{"formula": "tetragonal Co3Si", "sg": "I-4", "case": "(210) slab", "xc": "r²SCAN", "surface energy [J/m²]": 2.11}
{"formula": "tetragonal CaBe(CO3)2", "sg": "P-421m", "case": "(111) slab", "xc": "r²SCAN", "surface energy [J/m²]": 0.43}
{"formula": "tetragonal Ca3LaCo4N4", "sg": "P-42m", "case": "(111) slab", "xc": "r²SCAN", "surface energy [J/m²]": 1.29}
{"formula": "rhombohedral GeSeS2", "sg": "R-3", "case": "(10-11) slab", "xc": "r²SCAN", "remark": "perhaps lowered by a distortion", "surface energy [J/m²]": 0.19}